r2SCAN+rVV10 gives Mn_5 on the (101) face of α-cristobalite SiO₂, single silanol number 4.9 OH/nm² (remark: this method missed its lab check; reactions weren't searched for, so a lower one may exist) an energy difference E(surface bonds broken) − E(lowest intact form) of -1.83 eV.
r2SCAN ΔSCF predicts that an In atom (with a share of the trapped electrons; neighbours O at 2.09, 2.11, 2.18 and 2.39 Å; nearest metal In at 2.68 Å; 4.05 Å from the defect) at interstitial H (charge -1; as a hydroxyl; nearest metals Ga at 2.5 Å, Zn at 2.7 Å, In at 3.0 Å, In at 3.2 Å and Zn at 3.6 Å) in non-crystalline InGaZnO₄ (remark: not checked against measurements; a learned potential made the glass; metals trap two of the electrons, and in HSE06 such forms are almost never as stable as charge +1; includes a lasting rearrangement of the glass; without the cell's charged background, about 0.2 eV higher per unit of positive charge) has a core-electron binding energy shift ΔCEBE of In 3d from the In mean in the defect-free film of -0.29 eV.
transition-state theory on optB88-vdW//r2SCAN+rVV10 gives the reaction MoCl5 → MoCl4* + Cl* at a full inhibitor layer of aniline (bound by aniline → C6H6N* + H*; 1.7 per nm²), less one molecule per cell, on clean, unfunctionalized surface of amorphous HfO₂ (surface cell area 1.19 nm², p = 10 Pa) (remark: not checked against measurements; its electronic state is in doubt; one patch of a glass that a learned potential made; the reference layer relaxed to a lower form; with estimated vibrations) a log10 of the first-order rate constant for reaction of the adsorbed species, in s⁻¹, at 400 °C of 9.1.
PBEsol + Landauer transport predicts that Si impurity at the hcp Ru (112̄3)[11̄00] symmetric tilt GB (taking the place of ruthenium atoms, 3.63 solute atoms per square nanometre) (remark: the same calculation in r2SCAN missed its lab check on pure metals' clean boundaries; the solute changed the boundary's structure; may not be converged) has a ΔRA relative to the clean boundary of 0.172 fΩ m², an area-specific resistance of 0.820 fΩ m², a mean electron reflection probability of 58.7 % and a Landauer conductance per unit cross-sectional area of 0.7157 ×10¹⁵ S/m².